According to r2SCAN meta-GGA, orthorhombic TiAgInSn (space group Pmmm) has a dimensionless electron–phonon coupling λel-ph of 0.357 and an average distance an electron travels between collisions at room temperature of 8.656 nm.